DFT results

crystal	space group	case	method	remark	electron capture barrier Eb (classical, CCD, initial charge state q = 0) [eV]
monoclinic HfO2	P21/c	interstitial Mo, net spin 0 μB at charge 0 and 1 μB at charge -1, in a metastable form at charge 0	r2SCAN	a lower electronic state was found; such barriers missed their lab check, and real ones can be far lower	0.12